DFT results

We ran RPBE on r²SCAN geometries on a single interstitial Ge atom in a-Ti35Al15N50 (relaxed from the largest voids, mean over sites) (remark: not checked against measurements; a learned potential made the glass) and found that its insertion energy relative to bulk Ge is 1.49 eV.